With PBEsol on HSE06 geometries, we obtain for the N–Si complex (N_O–Si_Ga) in IGZO in P2/m, no. 10 (Ga and Zn ordered in rows, charge +1, spin 1/2, on the O site with 2 Ga and 2 Zn at a mean 2.03 Å, about C1 symmetry, nucleus: Zn with 3 O at 1.97 to 2.00 Å and 1 N at 2.04 Å, 2.04 Å from the atom with the most spin) a CQ(⁶⁷Zn) of -7.78 MHz and a Voronoi spin population of the atom of 0.010 electrons. Calculations on the Cu–N complex (Cu_Zn–N_O) in B4 zinc oxide (charge 0, spin 1, about C1 symmetry, nucleus: Zn with 3 O at 1.96 Å and 1 N at 2.06 Å, 3.16 Å from the atom with the most spin) with hybrid DFT (HSE06) yield a CQ(⁶⁷Zn) of 16.8 MHz, a η of 0.25, a Voronoi spin population of the atom of 0.059 electrons, a PAW-sphere s spin population of the atom of 0.003 electrons, a l = 1 component of the spin population in the atom's PAW sphere of 0.027 electrons and an atomic d spin population ρd (PAW sphere) of 0.030 electrons. With r2SCAN on HSE06 geometries, we obtain for the Zn–vacancy pair (Zn_Si–V_Si) in diamond cubic silicon (charge -1, spin 1/2, about Cs symmetry, nucleus: Zn with 6 Si at 2.72 to 2.78 Å, part of the defect, 2.78 Å from the atom with the most spin) a CQ(⁶⁷Zn) of -4.49 MHz and a Voronoi spin population of the atom of 0.002 electrons.